| formula | space group | system | method | remark | result |
|---|---|---|---|---|---|
| monoclinic HfO2 | P21/c | Si on Hf's site next to Si on Hf's site, charge -1, spin 1/2, about C1 symmetry, nucleus: Si with 3 O at 1.67 to 1.70 Å, part of the defect and with the most spin | DD-PBE0 on HSE06 geometries | this charge is never the stable one | Voronoi spin population of the atom 0.606 electrons |
| amorphous Al2O3 with 7.2 F atoms/nm² | - | Si atom (bonded to 2 N and 2 C) of intact adsorbed SiMe2(NMe2)2, surface concentration Γ = 0.90 nm⁻² | r2SCAN ΔSCF on r2SCAN+rVV10 geometries | not checked against measurements; one small patch, and a learned potential made the glass; the surface is metastable, as it has a lower form | Si 2p3/2 core-electron binding energy shift (ΔCEBE) relative to Si attached to 2 N and 2 C in gaseous (Me2N)2SiMe2 2.53 eV; initial-state part of the Si 2p3/2 shift (relative to Si bonded to 2 N and 2 C in gaseous SiMe2(NMe2)2) 3.31 eV; final-state (screening) part of the Si 2p3/2 shift (relative to Si bonded to 2 N and 2 C in gaseous SiMe2(NMe2)2) -0.78 eV |
| N2H4 adsorbed on Mo(321) precovered with 6.3 Br per nm² | - | 1.11 nm² cell | rev-vdW-DF2 | this method missed its lab check on clean surfaces | adsorbate binding energy (negative = attractive) -1.52 eV; change in E_ads with respect to the pristine surface (positive = less strongly bound) 0.35 eV |
| gas-phase reaction [ZnMeCl]2 → 2 ZnMeCl | - | - | PBE0-D3(BJ) | not checked against measurements | ΔS(298 K, 1 bar) for the reaction 127 J/(mol K) |
| breakup of surface-bound Ru(CH2CHCHCH2)(CO)3 into adsorbed Ru(CH2CHCHCH2)(CO)2 and CO fragments on the (0001) face of ruthenium already carrying 7.5 NH per square nanometer | - | cell cross-section 1.59 nm^2 | harmonic transition-state theory on RPBE//rev-vdW-DF2 | the layer has a lower arrangement that the search missed; may be too fast, as any rise to the separated fragments isn't counted | base-10 logarithm of the reaction probability per incident gas molecule at 300 °C, if not blocked by the layer -9.2 |
| amorphous Ga2O3 | - | H atom (neighbours Ga at 1.52 Å (which has 3 O); nearest O at 2.53 and 2.55 Å) at an O vacancy holding one H (charge -1; as H on metal; the missing O was bonded to 3 Ga; nearest metals Ga at 1.6 Å, Ga at 1.9 Å, Ga at 2.1 Å, Ga at 3.2 Å and Ga at 3.4 Å) | LAK on r2SCAN geometries | such values missed their lab check, which had only other elements; a learned potential made the glass; metals trap two of the electrons | nuclear quadrupole coupling constant C_Q of ²H 0.086 MHz; asymmetry ηQ of the quadrupole coupling tensor 0.03 |
| In-Ga-Zn oxide (amorphous, 1:3:6 metal atomic ratio) | - | O atom (bonded to 3 Zn; to 1 In and 2 Zn without the defect; 2.44 Å from the defect) at an O vacancy (charge +2; the missing O was bonded to 1 In, 1 Ga and 2 Zn; nearest metals Ga at 2.2 Å, Zn at 2.2 Å, Zn at 2.3 Å, In at 2.5 Å and Zn at 2.9 Å) | r2SCAN | not checked against measurements; a learned potential made the glass; without the cell's charged background, about 0.2 eV higher per unit of positive charge; with the core hole its sign may differ | initial-state ΔBE(O 1s) vs. the O mean in the defect-free film -0.11 eV; change in the atom's initial-state O 1s binding energy on introducing the defect 0.05 eV |
| gaseous Mo(CO)5(thf)⁻ | - | doublet, in loosely held pieces, anion of: pentacarbonyl(tetrahydrofuran)molybdenum | ωB97X-D3(BJ) | - | zero-point energy 4.325 eV |
| SiCl3OH* → SiCl2OH* + Cl* on O-precovered, Si-terminated Mo3Si(110) (11.8 O/nm²) | - | cell cross-section 1.35 nm^2 | harmonic transition-state theory on rev-vdW-DF2 | this method missed its lab check on clean surfaces' barriers; the surface itself rearranges; the layer rearranges into a lower form than its reference; the layer has a lower arrangement that the search missed | log10 of the reverse rate constant in s⁻¹ at 300 °C, per site at unit coverages 2.3 |
| NiSi(010) surface step CH3CH(CH2)NCHCH(ad) → CH3CH(CH)NCHCH(ad) + H(ad) (Ni/Si-terminated, cell edges b < a < c) | - | - | harmonic transition-state theory on r2SCAN+rVV10//rev-vdW-DF2 | the same calculation in rev-vdW-DF2 missed its lab check on barriers | log10 k_fwd (s⁻¹) at 200 °C -0.1; log10 k_fwd (s⁻¹) at 300 °C 2.2; log10 k_fwd (s⁻¹) at 400 °C 3.8; log10 of the reverse rate constant in s⁻¹ at 300 °C, per site at unit coverages 5.4 |
| interstitial H near the interface of SiO2 on 4H-SiC(1-100) | - | 5.6 Å into the amorphous SiO2 from interface 2, bonded to 1 O at charge +1, bonded to 1 O at charge -1 | r2SCAN | one site in one model; one charge is only metastable; includes a wider rearrangement of the stack; its rebonding leaves an atom further out short of a bond; involves a charge that breaks a bond of the interface's own; the H stays a proton, with its electrons on the stack's own atoms; not converged with the cell's size; its depth differs with its charge; the same calculation in HSE06 missed its lab check | 0/-1 trap level above the valence band edge of 4H-SiC -0.76 eV |
| substitutional titanium on the molybdenum sublattice of an unsupported 2H-MoS2 monolayer at 4% tensile biaxial strain | - | - | HSE06 | such sites, shapes and spins missed their lab check | minimum Ti–S distance for defect charge -2 2.44 Å; q_Bader(Ti), charge state -2 1.75 e |